Relaxed structures from a DFT study of interstitial H near the interface of Al2SiO5 on GaN(0001)

They can include metastable forms and reference structures, such as a clean host or a free molecule. Learned potentials proposed many of the starting structures, and made any amorphous part.

A periodic cell (Al60Ga150H9N150O152Si30, charge +1), relaxed in HSE06:
551
Lattice="11.037 11.47 0 -11.92 11.47 0 0.5053 -0.5656 23.5528" pbc="T T T"
N 0.998 10.143 0.045
N -8.331 12.398 0.042
N 3.147 12.408 0.02
N 0.474 1.662 0.073
N 2.701 3.961 0.104
N -3.397 5.557 0.084
N -1.19 7.85 0.081
N -4.236 8.608 0.064
N 7.217 8.59 0.088
N -10.491 10.139 0.052
N -2.093 10.871 0.095
N 9.373 10.865 0.073
N 0.034 13.139 0.068
N 2.255 15.446 0.102
N -3.85 17.015 0.083
N -1.663 19.314 0.057
Ga 3.637 7.546 0.526
Ga -3.458 12.185 0.528
Ga 8.008 12.193 0.479
Ga -6.534 12.964 0.508
Ga 4.952 12.974 0.46
Ga 7.137 15.207 0.546
Ga 1.427 5.301 0.644
Ga -1.601 6.008 0.626
Ga -4.78 6.827 0.637
Ga -7.841 7.553 0.561
Ga -5.626 9.834 0.578
Ga 5.834 9.855 0.562
Ga -8.667 10.564 0.609
Ga 2.82 10.569 0.589
Ga -4.345 15.194 0.567
Ga -7.409 15.979 0.589
Ga 4.07 15.997 0.585
Ga 0.974 16.772 0.64
Ga -2.053 17.472 0.621
Ga -0.782 3.002 0.666
Ga 0.591 8.337 0.668
Ga -2.537 9.082 0.739
Ga -11.819 11.382 0.726
Ga -0.329 11.385 0.726
Ga -9.674 13.662 0.705
Ga 1.808 13.672 0.695
Ga -1.226 14.472 0.666
Ga -5.236 18.272 0.653
Ga 0.126 19.808 0.658
Ga -2.991 20.555 0.737
N -3.878 3.742 2.515
N -7.868 7.567 2.546
N 3.62 7.567 2.526
N -5.633 9.882 2.54
N 5.844 9.885 2.523
N 2.761 10.622 2.549
N -3.449 12.157 2.499
N 8.027 12.158 2.467
N -6.523 12.916 2.487
N 4.959 12.92 2.455
N -4.321 15.209 2.528
N -0.785 2.98 2.604
N 1.431 5.296 2.591
N -1.651 6.04 2.579
N -4.756 6.812 2.591
N 0.564 8.337 2.597
N -8.726 10.62 2.566
N -11.829 11.378 2.64
N -0.344 11.382 2.64
N -9.627 13.662 2.626
N 1.854 13.667 2.617
N -1.228 14.452 2.605
N -7.407 15.967 2.557
N 4.07 15.974 2.554
N 0.983 16.771 2.587
N -2.098 17.51 2.575
N -5.199 18.275 2.596
N 0.112 19.803 2.588
N -2.977 20.571 2.644
N -2.53 9.101 2.651
Ga -2.57 2.467 3.17
Ga 2.753 3.997 3.201
Ga -0.334 4.768 3.221
Ga -3.433 5.525 3.185
Ga -6.534 6.291 3.177
Ga 4.941 6.288 3.177
Ga 1.889 7.066 3.231
Ga -1.202 7.817 3.237
Ga -4.323 8.594 3.213
Ga 7.15 8.595 3.206
Ga -7.401 9.345 3.188
Ga 4.08 9.343 3.175
Ga -10.48 10.115 3.242
Ga 1.008 10.12 3.237
Ga -2.125 10.898 3.235
Ga 9.345 10.901 3.228
Ga -5.206 11.657 3.182
Ga 6.272 11.664 3.16
Ga -8.275 12.396 3.206
Ga 3.211 12.4 3.187
Ga -3.007 13.937 3.186
Ga -6.087 14.698 3.173
Ga 5.393 14.7 3.154
Ga 2.311 15.473 3.195
Ga -0.778 16.24 3.223
Ga -3.874 16.993 3.196
Ga 1.437 18.537 3.241
Ga -1.651 19.286 3.24
Ga 0.529 1.699 3.259
Ga 0.092 13.173 3.255
N -2.555 2.462 5.128
N -3.432 5.525 5.141
N -6.534 6.292 5.134
N 4.948 6.29 5.133
N -7.408 9.353 5.149
N 4.074 9.351 5.137
N -5.2 11.653 5.14
N 6.28 11.654 5.122
N 3.195 12.403 5.148
N -2.994 13.934 5.139
N -6.085 14.7 5.13
N 5.392 14.7 5.116
N -3.871 16.995 5.15
N 0.539 1.694 5.201
N 2.746 3.988 5.157
N -0.334 4.759 5.163
N 1.872 7.063 5.175
N -1.211 7.829 5.18
N -4.323 8.595 5.163
N 7.157 8.594 5.156
N -10.492 10.12 5.188
N 0.99 10.124 5.182
N -2.114 10.892 5.176
N 9.363 10.891 5.172
N -8.288 12.401 5.162
N 0.099 13.168 5.197
N 2.301 15.462 5.153
N -0.776 16.232 5.168
N 1.425 18.535 5.184
N -1.653 19.3 5.183
Ga 0.094 -0.09 5.832
Ga 2.311 2.209 5.813
Ga -0.793 2.976 5.786
Ga -3.881 3.736 5.76
Ga 4.511 4.51 5.774
Ga 1.433 5.272 5.791
Ga -1.662 6.036 5.774
Ga -4.771 6.8 5.766
Ga 6.708 6.802 5.769
Ga -7.836 7.569 5.798
Ga 3.645 7.568 5.79
Ga 0.557 8.341 5.817
Ga -2.554 9.1 5.794
Ga 8.923 9.101 5.797
Ga -5.65 9.867 5.794
Ga 5.832 9.87 5.782
Ga -8.725 10.619 5.824
Ga 2.759 10.62 5.81
Ga -0.346 11.383 5.825
Ga -3.438 12.161 5.797
Ga 8.039 12.161 5.792
Ga -6.528 12.925 5.784
Ga 4.955 12.925 5.772
Ga 1.873 13.68 5.803
Ga -1.231 14.448 5.791
Ga -4.321 15.206 5.771
Ga 4.069 15.979 5.767
Ga 0.992 16.742 5.798
Ga -2.102 17.509 5.784
Ga 0.112 19.813 5.833
N -0.785 2.976 7.737
N -3.879 3.732 7.714
N 4.503 4.511 7.726
N 1.434 5.274 7.737
N -1.651 6.036 7.715
N -4.779 6.797 7.717
N 6.705 6.801 7.721
N -7.837 7.565 7.744
N 3.645 7.561 7.734
N -2.553 9.095 7.746
N -5.657 9.87 7.747
N 5.831 9.871 7.734
N -3.428 12.16 7.746
N 8.051 12.158 7.742
N -6.54 12.932 7.731
N 4.946 12.929 7.721
N -1.222 14.446 7.743
N -4.318 15.203 7.724
N 4.058 15.979 7.722
N 0.996 16.744 7.747
N -2.088 17.511 7.726
N 0.088 -0.095 7.795
N 2.303 2.204 7.782
N 0.564 8.353 7.767
N 8.928 9.096 7.752
N -8.735 10.616 7.788
N 2.748 10.614 7.775
N -0.358 11.379 7.788
N 1.864 13.673 7.773
N 0.122 19.829 7.787
Ga -0.328 4.76 8.35
Ga -3.431 5.533 8.299
Ga -1.21 7.823 8.35
Ga -5.206 11.666 8.348
Ga 6.276 11.661 8.349
Ga -3.869 17.004 8.306
Ga 0.521 1.697 8.392
Ga -2.545 2.474 8.369
Ga 2.75 4.005 8.386
Ga -6.538 6.279 8.393
Ga 4.945 6.282 8.395
Ga 1.888 7.058 8.376
Ga -4.329 8.579 8.356
Ga 7.153 8.584 8.365
Ga -7.413 9.33 8.428
Ga 4.078 9.325 8.406
Ga 0.981 10.134 8.442
Ga -2.134 10.869 8.416
Ga 9.348 10.872 8.42
Ga -8.282 12.394 8.409
Ga 3.202 12.393 8.389
Ga 0.087 13.166 8.39
Ga -2.984 13.943 8.375
Ga -6.098 14.718 8.36
Ga 5.38 14.718 8.351
Ga 2.31 15.469 8.39
Ga -0.767 16.23 8.355
Ga 1.445 18.53 8.389
Ga -1.65 19.298 8.37
Ga -10.491 10.139 8.475
N -3.411 5.545 10.225
N -3.845 17.015 10.232
N -2.532 2.491 10.333
N -0.314 4.757 10.301
N 1.892 7.056 10.309
N -1.182 7.811 10.285
N -4.343 8.565 10.297
N 7.142 8.572 10.308
N -5.211 11.697 10.274
N 6.274 11.687 10.28
N -2.967 13.96 10.34
N -6.104 14.734 10.307
N 5.371 14.734 10.298
N -0.751 16.223 10.307
N 1.449 18.526 10.324
N -1.619 19.286 10.312
N 0.501 1.693 10.359
N 2.735 4.006 10.355
N 4.941 6.26 10.354
N -7.414 9.301 10.383
N 4.081 9.294 10.354
N 0.959 10.164 10.448
N -2.177 10.859 10.395
N 9.31 10.867 10.395
N -8.283 12.388 10.38
N 3.205 12.381 10.358
N 0.073 13.158 10.363
N 2.294 15.458 10.367
N 4.489 17.723 10.353
N -10.504 10.171 10.494
Ga -3.883 3.793 10.84
Ga -1.654 6.039 10.838
Ga -4.321 15.263 10.85
Ga -2.089 17.507 10.845
Ga 2.285 2.207 10.882
Ga -4.767 6.773 10.877
Ga 6.721 6.777 10.882
Ga 0.57 8.319 10.917
Ga -5.637 9.882 10.894
Ga 5.842 9.882 10.922
Ga -6.519 12.939 10.935
Ga 4.968 12.937 10.919
Ga 1.859 13.655 10.897
Ga 0.994 16.769 10.946
Ga -0.78 3.01 10.968
Ga 4.496 4.506 11.026
Ga 1.428 5.304 10.951
Ga -2.574 9.017 10.988
Ga 8.908 9.032 11.002
Ga 2.794 10.58 11.02
Ga -0.443 11.401 11.029
Ga 11.039 11.41 11.048
Ga -3.482 12.185 10.963
Ga 8.003 12.188 10.964
Ga -1.212 14.472 10.967
Ga 4.055 15.969 11.034
Ga 0.136 19.794 10.95
Ga -7.841 7.522 11.102
Ga 3.634 7.525 11.092
Ga -8.667 10.598 11.114
H -2.453 8.677 12.478
H -2.896 20.237 12.508
O -5.482 10.325 12.611
O 2.229 2.087 12.746
O -3.904 3.828 12.689
O -1.695 5.683 12.684
O -4.655 6.392 12.663
O 0.909 8.18 12.733
O 5.981 10.303 12.655
O -4.347 15.301 12.7
O -2.111 17.138 12.692
O -5.044 17.887 12.67
O 3.181 10.364 12.795
O 7.899 12.541 12.843
O -3.582 12.552 12.84
O -6.469 13.292 12.799
O 5.035 13.294 12.778
O 1.842 13.433 12.775
O 0.754 16.935 12.847
O 0.498 19.658 12.773
O -0.411 0.377 12.907
O -0.374 3.167 12.875
O 4.157 4.164 12.894
O 1.174 5.467 12.852
O 3.551 7.092 12.871
O -8.197 10.484 12.891
O -0.858 11.847 12.888
O -0.766 14.622 12.877
O 3.695 15.607 12.903
O 3.119 18.558 12.885
Al -4.814 13.736 13.412
Al 6.683 13.741 13.41
Al 0.604 1.781 13.505
Al -0.351 4.844 13.474
Al -3.293 5.429 13.487
Al 0.18 13.217 13.5
Al -0.759 16.3 13.469
Al -3.707 16.893 13.497
Al -8.061 13.714 13.593
Al 3.462 13.67 13.609
Al 2.151 6.664 13.777
Al 1.694 18.16 13.769
Al -2.426 11.648 13.887
Al 9.051 11.655 13.913
O -3.346 10.086 14.017
Si -5.033 10.064 14.093
O 8.107 10.101 14.122
Si 0.489 8.811 14.151
Si 6.421 10.058 14.151
Si 0.091 20.305 14.2
Al -5.162 7.013 14.264
Al 6.37 7.032 14.269
O 1.169 10.28 14.341
Si 2.749 10.716 14.267
Si 4.281 4.77 14.418
Si -8.62 10.819 14.389
Si 3.781 16.219 14.428
O -1.031 8.792 14.497
O -10.152 10.212 14.456
O -1.443 20.375 14.511
O -3.39 7 14.614
O -5.525 8.63 14.621
O 3.32 12.206 14.644
O -3.78 18.486 14.631
O 5.949 8.617 14.665
O -8.474 12.39 14.671
O -2.697 4.458 14.836
O 5.571 5.591 14.818
O -3.097 15.926 14.844
O 5.075 17.038 14.822
Al -2.696 8.6 14.855
Al 8.821 8.623 14.905
O 2.957 5.517 15.067
O 1.172 7.583 15.065
O -4.789 13.884 15.085
O 6.605 13.87 15.085
O -7.818 14.733 15.115
O 3.529 14.709 15.118
O 2.49 17.01 15.102
O 0.707 19.021 15.083
O 0.764 1.701 15.176
O -5.441 11.173 15.161
O 5.965 11.156 15.214
O 0.456 13.151 15.163
O -0.285 5.275 15.255
O -0.666 16.7 15.253
O -2.126 12.204 15.469
O 9.254 12.243 15.488
O 3.336 10.119 15.71
O -7.928 10.295 15.843
Si -1.718 4.77 16.005
Si -2.082 16.177 15.992
Al 4.604 11.473 16.175
Al 0.13 6.758 16.416
O -2.879 9.221 16.421
Al -0.307 18.225 16.433
O 8.634 9.078 16.536
Al 0.601 12.209 16.537
Al 1.071 0.826 16.565
Al -6.302 11.1 16.648
Si -5.243 13.908 16.574
Si 6.216 13.955 16.594
Al -8.291 13.85 16.701
O -1.362 3.369 16.807
O -6.606 12.988 16.819
O 4.765 13.162 16.824
Al 3.057 13.996 16.811
O -1.75 14.796 16.816
O 1.78 3.511 16.891
Al 2.798 5.027 16.929
O -1.815 6.104 16.939
O 0.737 10.501 16.878
O -10.7 10.585 16.892
O -2.18 17.519 16.94
Al -2.427 12.788 17.021
Al 9.04 12.94 17.003
O 1.393 14.973 16.991
Al 2.379 16.6 16.97
O 2.272 12.384 17.188
O -5.324 15.351 17.246
O 6.19 15.412 17.226
Al 2.594 10.505 17.331
O -9.229 12.454 17.302
O 1.503 6.189 17.389
O -0.339 8.101 17.431
Al -8.809 10.654 17.399
O 1.034 17.662 17.45
O -0.708 19.617 17.409
O -4.144 13.065 17.514
O 7.31 13.105 17.531
Al 0.256 3.258 17.645
O 3.927 6.515 17.63
O 3.989 3.831 17.744
Al -0.164 14.658 17.68
O 3.445 18.144 17.719
O -4.771 6.804 17.752
Si -3.337 9.691 17.836
O -4.939 10.145 17.774
O 3.581 15.458 17.758
O -0.147 1.413 17.866
O 6.764 6.807 17.864
Si 8.29 9.666 17.94
O 4.254 10.751 17.916
O -0.568 12.817 17.865
Si 0.367 9.367 18.008
Si -0.025 20.905 17.984
Al -3.04 6.732 18.228
O 2.01 9.009 18.213
O -9.437 9.078 18.229
O 6.761 9.785 18.228
O -7.254 10.825 18.213
O -2.537 11.182 18.222
O 8.996 11.156 18.249
Al -3.443 18.011 18.178
Si 5.302 6.824 18.531
Si -6.154 6.946 18.544
Al 2.485 7.288 18.45
Al 1.961 18.816 18.5
Al -6.399 15.484 18.61
Al 5.145 15.623 18.598
O -3.026 8.445 18.828
O -3.077 19.736 18.837
O -0.128 4.149 19.075
Al 5.297 9.905 19.056
O -0.564 15.504 19.133
O 4.743 8.197 19.236
Al -6.026 10.096 19.233
O -0.239 10.179 19.222
Al 10.356 11.675 19.244
O -0.683 21.667 19.213
O -2.241 2.563 19.344
O -2.617 5.321 19.276
O -6.502 8.345 19.3
Al -1.165 11.612 19.264
O -3.046 16.679 19.273
Al -4.356 13.181 19.387
Al 7.143 13.302 19.411
O -2.708 13.932 19.383
Si -1.66 4.102 19.616
O 5.341 5.525 19.555
O 5.776 14.364 19.643
Si -2.104 15.457 19.646
O 4.937 17.109 19.568
O -5.705 14.256 19.653
H -2.678 19.735 19.733
O 2.078 6.923 20.038
O -4.8 11.544 19.982
O 6.784 11.731 20.095
O 1.591 18.433 20.101
O -0.769 0.927 20.904
O 5.342 10.015 20.913
O -1.216 12.35 20.921
O -6.134 10.063 21.101
O -1.279 3.813 21.241
O -2.545 18.917 21.249
O 1.442 2.565 21.329
O 2.331 4.721 21.341
O -2.077 7.302 21.324
O 6.325 7.479 21.313
O 7.996 9.775 21.291
O -10.187 11.087 21.311
O 1.313 11.104 21.306
O -4.221 13.46 21.338
O 7.315 13.696 21.338
O 1 14.05 21.323
O -1.773 15.197 21.271
O 1.861 16.23 21.349
O -5.126 7.547 21.373
O -8.549 9.045 21.384
O 2.912 9.044 21.351
O -3.429 9.858 21.365
Si 6.747 10.779 21.396
O -7.294 14.108 21.422
O 4.194 14.204 21.411
O -0.317 17.445 21.428
O -4.761 4.572 21.521
Al -5.802 5.928 21.532
Al 5.639 5.857 21.529
O 0.33 6.043 21.507
Si 2.393 6.353 21.506
O 4.033 6.679 21.523
Al 4.585 8.443 21.504
O 0.232 8.653 21.466
Si -4.713 10.803 21.499
Si -5.66 14.406 21.519
Si 5.835 14.501 21.51
O -5.221 15.954 21.502
Si 2.025 17.85 21.527
O 3.628 18.184 21.511
O -0.195 20.095 21.464
Al -1.99 2.175 21.567
Al 0.494 4.236 21.615
Al -6.858 8.476 21.555
Al -2.463 13.56 21.589
Al 0.015 15.703 21.604
Al -3.533 8.144 21.721
Al 0.848 0.994 21.774
Al 3.065 3.205 21.814
Al 7.86 8.115 21.793
Si -9.959 9.588 21.834
Si 1.515 9.598 21.827
Al 0.414 12.472 21.768
Al 2.619 14.714 21.81
Si -0.594 7.321 21.882
Si -1.065 18.783 21.861
H -2.945 5.011 22.618
H -1.591 10.231 22.631
H 9.894 10.215 22.61
H -7.875 11.83 22.577
H 3.586 11.837 22.556
H -3.404 16.446 22.618
N 6.731 11.114 23.197
N -4.733 11.132 23.268
N -1.995 1.933 23.447
N 2.316 6.527 23.386
N -5.594 14.157 23.419
N 5.881 14.183 23.412
N 1.861 18.008 23.369
N 0.218 4.171 23.536
N -6.012 5.737 23.549
N 5.471 5.713 23.536
N -6.85 8.753 23.514
N 4.63 8.756 23.468
N -2.448 13.39 23.466
N -0.232 15.642 23.532
